DFT results

PET-OMat-S (machine-learned potential) gives MoPd3Ni in C2/c a shear modulus (Hill average) of 78.01 GPa, a Young's modulus (Hill average) of 206.7 GPa, a Poisson's ratio (Hill average) of 0.325, a longitudinal speed of sound in a polycrystal of 5.227 km/s, a transverse speed of sound in a polycrystal of 2.663 km/s and an elastic Debye temperature of 365.9 K. PET-MAD-S 1.6 (machine-learned potential) predicts that ordered MgSe0.25S0.25Te0.5 in P1, no. 1 has a shear modulus (Hill average) of 16.19 GPa, a Young's modulus (Hill average) of 43.15 GPa, a highest zone-centre vibration of the computed cell of 324.4 cm⁻¹, an energy relative to the I-4 order of 14.47 meV/atom, a Poisson's ratio (Hill average) of 0.333 and a longitudinal speed of sound in a polycrystal of 4.392 km/s. MACE-MPA-0 (machine-learned potential) gives FeGeRuTi in F-43m, no. 216 a shear modulus (Hill average) of 111.6 GPa, a Young's modulus (Hill average) of 293.2 GPa, an elastic constant C11 of 412.6 GPa, an elastic constant C12 of 187.8 GPa, an elastic constant C44 of 111.0 GPa and a Poisson's ratio (Hill average) of 0.314. MACE-MPA-0 (machine-learned potential) gives GaNi2O6P in R3, no. 146 a shear modulus (Hill average) of 85.92 GPa, a Young's modulus (Hill average) of 225.4 GPa, an elastic constant C11 of 393.0 GPa, an elastic constant C12 of 174.3 GPa, an elastic constant C13 of 101.7 GPa and an elastic constant C33 of 292.6 GPa. PET-OMat-S+D3(BJ) (machine-learned potential) gives As2Br2SSe in Pm, no. 6 a shear modulus (Hill average) of 7.40 GPa, a Young's modulus (Hill average) of 19.87 GPa and a Poisson's ratio (Hill average) of 0.342. SevenNet-l3i5 (machine-learned potential) predicts that InO3Sb in Pnma, no. 62 has a shear modulus (Hill average) of 46.01 GPa, a Young's modulus (Hill average) of 121.2 GPa, a Poisson's ratio (Hill average) of 0.317, a longitudinal speed of sound in a polycrystal of 5.024 km/s, a transverse speed of sound in a polycrystal of 2.603 km/s and an elastic Debye temperature of 360.6 K. PBEsol predicts that Cs3NbO8 in I-42m, no. 121 (in the unit cell of Rb3NbO8) has a shear modulus (Hill average) of 15.68 GPa, a Young's modulus (Hill average) of 43.09 GPa, an elastic constant C11 of 110.1 GPa, an elastic constant C12 of 63.40 GPa and an elastic constant C13 of 32.81 GPa. Stillinger-Weber (force field) predicts that Hg4S3Te in Pm (on the lattice of Cd4S3Te) has a shear modulus (Hill average) of 20.33 GPa, a Young's modulus (Hill average) of 54.89 GPa, a Poisson's ratio (Hill average) of 0.350, a longitudinal speed of sound in a polycrystal of 3.334 km/s, a transverse speed of sound in a polycrystal of 1.603 km/s and an elastic Debye temperature of 179.0 K. PET-MAD-S 1.6 (machine-learned potential) predicts that TiCdMg2 in P4/mmm has a shear modulus (Hill average) of 29.82 GPa, a Young's modulus (Hill average) of 77.23 GPa, an elastic constant C11 of 78.67 GPa, an elastic constant C12 of 59.47 GPa, an elastic constant C13 of 49.53 GPa and an elastic constant C33 of 90.38 GPa. PET-OMat-S (machine-learned potential) gives Al5Cu3NiPt in Cm, no. 8 a shear modulus (Hill average) of 61.94 GPa, a Young's modulus (Hill average) of 159.9 GPa, a Poisson's ratio (Hill average) of 0.291, a longitudinal speed of sound in a polycrystal of 5.561 km/s, a transverse speed of sound in a polycrystal of 3.019 km/s and an elastic Debye temperature of 414.6 K. PET-OMAD-S (machine-learned potential) predicts that Sc4AsTeSe3 in P1 (P1 order) has a shear modulus (Hill average) of 40.30 GPa, a Young's modulus (Hill average) of 98.73 GPa, a highest zone-centre vibration of the computed cell of 269.6 cm⁻¹, an energy relative to the Cm order of -5.493 meV/atom, a Poisson's ratio (Hill average) of 0.225 and a longitudinal speed of sound in a polycrystal of 4.740 km/s. MACE-MPA-0 (machine-learned potential) predicts that La4SbSnTe2 in P2/m, no. 10 (in the unit cell of La4SnAsTe2) has a shear modulus (Hill average) of 27.68 GPa, a Young's modulus (Hill average) of 71.52 GPa, a Poisson's ratio (Hill average) of 0.292, a longitudinal speed of sound in a polycrystal of 3.810 km/s, a transverse speed of sound in a polycrystal of 2.064 km/s and an elastic Debye temperature of 212.5 K. MACE-MPA-0 (machine-learned potential) predicts that Cu2FeSc8 in C2/m, no. 12 has a shear modulus (Hill average) of 31.72 GPa, a Young's modulus (Hill average) of 82.91 GPa, a Poisson's ratio (Hill average) of 0.307, a longitudinal speed of sound in a polycrystal of 5.293 km/s, a transverse speed of sound in a polycrystal of 2.793 km/s and an elastic Debye temperature of 341.6 K. EAM (force field) gives FeNi4Pt3 in Immm, no. 71 a shear modulus (Hill average) of 55.73 GPa, a Young's modulus (Hill average) of 153.1 GPa, a Poisson's ratio (Hill average) of 0.374, a longitudinal speed of sound in a polycrystal of 4.286 km/s, a transverse speed of sound in a polycrystal of 1.925 km/s and an elastic Debye temperature of 281.7 K. PET-OMat-S (machine-learned potential) gives GaVO4 in Pnc2 a shear modulus (Hill average) of 64.87 GPa, a Young's modulus (Hill average) of 173.2 GPa, a Poisson's ratio (Hill average) of 0.335, a longitudinal speed of sound in a polycrystal of 7.229 km/s, a transverse speed of sound in a polycrystal of 3.600 km/s and an elastic Debye temperature of 554.4 K. MACE-MPA-0 (machine-learned potential) gives AuInNi2Sn4 in P-3m1, no. 164 a shear modulus (Hill average) of 29.96 GPa, a Young's modulus (Hill average) of 79.28 GPa, an elastic constant C11 of 111.6 GPa, an elastic constant C12 of 55.16 GPa, an elastic constant C13 of 52.74 GPa and an elastic constant C33 of 129.7 GPa.